First-principles data

DFT-r2SCAN gives TiAl (P4/mmm) (L10 structure, in uniaxial strain normal to (100), lateral lattice held) (remark: run without spin, though a magnetic state lies lower at the highest stress) a bond length d of the most stretched Ti–Ti pair at a tensile strain of 0% of 2.811 Å, a bond length d of the most stretched Ti–Ti pair at a tensile strain of 1.2% of 2.828 Å, a bond length d of the most stretched Ti–Ti pair at a tensile strain of 3% of 2.853 Å, a bond length d of the most stretched Ti–Ti pair at a tensile strain of 6% of 2.896 Å, a bond length d of the most stretched Ti–Ti pair at a tensile strain of 9% of 2.940 Å and a bond length d of the most stretched Ti–Ti pair at a tensile strain of 12% of 2.984 Å.